* Sc3Mn2PdGe3 (space group Amm2): GGA-PBEsol (remark: not the ground state) unit-cell edge length a 3.850 Å, unit-cell edge length b 11.25 Å, unit cell dimension c 6.652 Å